DFT results

Q: What does HSE06-D3(BJ)//r2SCAN+rVV10 give for the reaction (O)2Al(OiPr)* + H2O → (O)2Al(OH)* + iPrOH (co-reactant's ligand exchange; following O-H* + AlMe2(OiPr) → O-AlMe(OiPr)* + CH4 and then O-H* + O-AlMe(OiPr)* → (O)2Al(OiPr)* + CH4; the grafted Al is bonded to two O, one OH and one Si of the surface) on a-SiO2 (4.1 OH/nm²) (slab area 1.45 nm² per cell) (remark: one patch of a glass that a learned potential made)?
A: The post-reaction slab LUMO (vs. vacuum, any volatile product removed) is -1.78 eV.

Task: estimate the HSE06-D3(BJ)//r2SCAN+rVV10 result for the reaction N-H* + AlMeCl2 → N-AlCl2* + CH4 (first ligand exchange) on β-Si3N4(0001) with 6.0 NH2 and 6.0 NH per nm² (1.50 nm² cell).
Answer: post-reaction slab LUMO (vs. vacuum, any volatile product removed) -1.36 eV